Simulation summary

tetragonal HfFe₄Al₈ (I4/mmm, tetragonal), under 5 GPa pressure; r2SCAN meta-GGA; lattice parameter a 8.469 Å; unit-cell edge length c 4.888 Å; crystallographic density Dx 5.852 g/cm^3; mean NN distance 2.518 Å
rhombohedral Ta₂W₄Mo (R3̄m, rhombohedral), +2.4% strain along [0001], no Poisson relaxation; PET-OMat-S (machine-learned potential); ΔE vs. the undeformed cell 10.68 meV per atom; tension-positive uniaxial stress 8.326 GPa
trigonal Ni₂AuSn₂ (P3m1, trigonal); OFR2; formation energy -0.19 eV per atom
trigonal Li₃AgSc₄Se₈ (P3̄m1, trigonal); HSE06 hybrid DFT; calculated minimum direct band gap 1.548 eV
SiO2 (Ama2), at 8 GPa; r2SCAN meta-GGA; me* 0.50 m_e; vs experiment: SiO2 (amorphous): electron mass = 0.5 m_e (film, tunnelling effective mass, thermally grown thin oxide, Fowler-Nordheim tunnelling)
trigonal HgMg₅Se₄Te₂ (P3m1, trigonal); DFT (PBEsol); formation energy -0.91 eV per atom
WP4 (C2/c); SevenNet-0 (machine-learned potential); atomic volume 16.3 Å^3/atom
tetragonal BaAlInPo₄ (P4₂22, tetragonal); r2SCAN meta-GGA; hole conductivity effective mass (directional harmonic mean) 0.238 m_e; median ħω of optical transitions 3.958 eV; E − E(I222 ordering) 2.697 meV per atom
Hf2WTiO8 (C222); PET-OMat-S (machine-learned potential); atomic volume 13.5 Å^3/atom
trigonal ordered Ta₀.₅Nb₀.₅C (P3̄m1, trigonal), under 12 GPa pressure; DFT (PBEsol) (remark: doubtful); density of states N(E) averaged over approximately EF ± 0.2 eV 0.461 states/eV per atom
Au6In2Ag (C2/m); SG4 (remark: doubtful: it includes the strain energy of another functional's geometry); formation energy -0.11 eV per atom
Ga5N3As2 (C2); r2SCAN meta-GGA; calculated minimum direct band gap 0.934 eV